Compound & Symmetry & Functional & Effective mass of electrons [m₀] \\
\hline
monoclinic AlIn$_{3}$P$_{2}$Sb$_{2}$ & No. 8 & r2SCAN & 0.07 \\